Calculated properties

Task: estimate the HISS result for Na on Hf's site in monoclinic HfO2 (P21/c) (net spin 1 μB at charge 0 and 0 μB at charge -1, in a metastable form at charge -1) (remark: one vibration describes it poorly; such values missed their lab check).
Answer: Huang–Rhys factor for lattice relaxation after the charge-state change -1 → 0, evaluated in charge state 0 73, effective phonon energy ħΩ in charge state 0, along the 0/-1 configuration coordinate 20 meV, Huang–Rhys factor for lattice relaxation after the charge-state change 0 → -1, evaluated in charge state -1 53, effective phonon energy ħΩ in charge state -1, along the 0/-1 configuration coordinate 33 meV and emission bandwidth at 0 K for electron capture by a center of charge 0 0.47 eV

Q: What does HISS give for a P atom occupying a Si lattice site in alpha-quartz silica (net spin 1 μB at charge 0 and 0 μB at charge -1, in a metastable form at charge 0) (remark: one charge is never the lowest (negative U); one vibration describes it poorly; such values missed their lab check)?
A: The Huang–Rhys factor for lattice relaxation after the charge-state change -1 → 0, evaluated in charge state 0 is 74, the effective phonon energy ħΩ in charge state 0, along the 0/-1 configuration coordinate is 48 meV, the Huang–Rhys factor for lattice relaxation after the charge-state change 0 → -1, evaluated in charge state -1 is 48, the effective phonon energy ħΩ in charge state -1, along the 0/-1 configuration coordinate is 51 meV and the emission linewidth at 0 K for hole capture by the -1 charge state is 0.54 eV.

Task: estimate the HSE06 hybrid DFT result for a vacancy on the N sublattice next to a Ge atom occupying a Si lattice site in β-silicon nitride (on the N site with 3 Si neighbours at a mean 1.73 Å, net spin 0 μB at charge +3 and 1 μB at charge +2) (remark: one charge is never the lowest (negative U); one vibration describes it poorly; such values missed their lab check).
Answer: Huang–Rhys factor for lattice relaxation after the charge-state change +2 → +3, evaluated in charge state +3 82, effective phonon energy ħΩ in charge state +3, along the +3/+2 configuration coordinate 17 meV, Huang–Rhys factor for lattice relaxation after the charge-state change +3 → +2, evaluated in charge state +2 84, effective phonon energy ħΩ in charge state +2, along the +3/+2 configuration coordinate 25 meV and emission bandwidth at 0 K for electron capture by a center of charge +3 0.50 eV